DFT (r2SCAN) run on diamond (C), Pb at a substitutional site finished: shortest Pb–C separation, defect charge +1 = 1.91 Å, displacement of Pb from the lattice site in charge state +1 = 0.02 Å, shortest Pb–C separation, defect charge 0 = 1.91 Å, displacement of Pb from the lattice site in charge state 0 = 0.01 Å
DD-RSH-CAM run on 4H-SiC (space group P63mc), Pb on Si's site, on the 2b site with 4 C neighbours at a mean 1.89 Å finished: shortest Pb–C separation, defect charge 0 = 2.15 Å, displacement of Pb from the lattice site in charge state 0 = 0.01 Å